clean (111) surface of rhodium, surface Rh atom (bonded to 9 Rh, and to Ru of the adsorbate; level with the adsorbate-free surface's top heavy atom; one of 3 alike) beside reacted RuCp2 (split into C5H5Ru (on Rh) and C5H5 (on Rh)), adsorption density 1.01 nm⁻² by r2SCAN+rVV10 (remark: other products may be lower) → d_min(Rh–Rh) 2.58 Å, maximum bond distance r_max(Rh–Rh) 2.91 Å, Rh(surface)-Ru(adsorbate) bond distance 2.43 Å